{"formula": "PdInBi intermetallic", "sg": "Cmcm", "xc": "r²SCAN+rVV10", "field gradient Vzz (Pd) [×10²¹ V/m²]": 3.25, "field gradient's asymmetry (Pd)": 0.24, "quadrupole coupling size (Pd) [MHz]": 51.8, "highest NQR line (Pd) [MHz]": 15.4, "field gradient Vzz (In) [×10²¹ V/m²]": -5.87, "field gradient's asymmetry (In)": 0.88}